Simulation summary

Cl substituting for Si at the coincidence interface of B20 CoSi(001) with Ta-terminated WC-type TaN(0001), solute substitution for Si at a distance of 0.4 Å from the interface plane, one solute per 1.54 nm², 8:21 surface-cell coincidence, 0° rotation, strain on TaN -0.5% and -1.5%
functional: r2SCAN
remark: not checked against measurements; an idealized interface, with no sites tried inside the TaN; the host has moments that may be an artifact; the interface was relaxed in a higher electronic state; the solute relaxes over 1 Å off that site
segregation energy relative to a substitutional site in bulk CoSi (negative = favorable segregation): -1.85 eV

In0.25Ga0.75N(0001):H, reaction Mg(C5H5)2(g) + H* → MgC5H5* + C5H6(g) (exchange with a surface group; the molecule's C atom bonds to the surface group's H atom, and the rest of the molecule stays on the surface) at a surface Ga atom, 75% H coverage of the top-layer atoms, lateral cell area 1.11 nm²
functional: transition-state theory on HSE06-D3(BJ)//r²SCAN+rVV10
remark: not checked against measurements; one random arrangement of the alloy; the products lie above the transition state
log10 of the rate constant in s⁻¹ from an intermediate at 700 °C: 6.6
log10 of the rate constant in s⁻¹ from an intermediate at 900 °C: 7.8
log10 of the rate constant in s⁻¹ from an intermediate at 1100 °C: 8.6

clean Ru(0001) surface, reaction Ru(chd)(CO)3 → Ru(chd)(CO)2* + CO* (Ru(chd)(CO)3 = tricarbonyl(1,3-cyclohexadiene)ruthenium) at a full inhibitor layer of aniline (bound by aniline → C6H6N* + ½ H2; 1.9 per nm²), less one molecule per cell,, A = 1.57 nm² per cell
functional: optB88-vdW//r²SCAN+rVV10
remark: not checked against measurements
transition-state energy referenced to the reactants at infinite separation: -3.56 eV
reaction barrier from the adsorbed state: 0.05 eV
change in transition-state energy due to the inhibitor (inhibited − uninhibited, most favorable site on each): -0.33 eV
energy change of reaction from isolated reactants to adsorbed products: -4.07 eV

amorphous Si3N4 with 4.3 NH2 and 4.3 NH per 100 Å² of surface, reaction [C2F3O2]* + HfCp(NMe2)3 → NMe2* + [C2F3O2]Hf(C5H5)(NMe2)2 (HfCp(NMe2)3 = (cyclopentadienyl)tris(dimethylamido)hafnium) at a full inhibitor layer of CF3COOH (bound by CF3COOH + NH2* → C2O2F3* + NH3; 3.4 per nm²), less one molecule per cell,, cell footprint 1.16 nm², gas pressure set to 10 Pa
functional: transition-state theory on r²SCAN+rVV10
remark: not checked against measurements; a higher saddle may lie on the way; an unconfirmed saddle; its edge-sharing tetrahedra may be unusually reactive; one patch of a glass that a learned potential made; the slab has a lower form; with estimated vibrations
log10(net TOF / s⁻¹) at 150 °C, without competing reactions: -34.7
log10(net TOF / s⁻¹) at 250 °C, without competing reactions: -29.3
log10(net TOF / s⁻¹) at 350 °C, without competing reactions: -25.6

the reaction SiF2I* → SiF2* + I* on Si-terminated tetragonal WSi2(112)
functional: r²SCAN+rVV10//rev-vdW-DF2
remark: the same calculation in rev-vdW-DF2 missed its lab check; the saddle has no imaginary mode on a rigid slab; the surface itself rearranges
energy barrier for the surface reaction from the adsorbed initial state: 0.01 eV

alpha-Al2O3, substitutional rhenium on the aluminum site
functional: r²SCAN with HSE06 band edges
remark: spin-orbit coupling matters here, and is left out; less sure for a partly filled d or f shell; an unsure finite-size correction; the carriers may be the host's own; a charge may not be stable; the host's gap may be too narrow
E(3+/4+) - E_VBM: 0.72 eV
E_CBM - E(3+/4+): 7.39 eV

O⁻ formation from gas-phase SeOBr⁻ by neutral loss of SeBr
functional: ωB97M-V//ωB97X-D3(BJ)
remark: not checked against measurements; a ground state's spin is unsure
fragmentation energy at 0 K: 4.54 eV

bare Ta(110), ordered monolayer of the thiol C10H5F17S (R-SH → RS* + ½ H2, R = 1H,1H,2H,2H-perfluorodecyl), 3.72 molecules per nm², 2 per cell
functional: optB88-vdW on rev-vdW-DF2 geometries
remark: not checked against measurements
ΔE_rxn per molecule (vs uncoated surface + gas, negative if favourable): -3.85 eV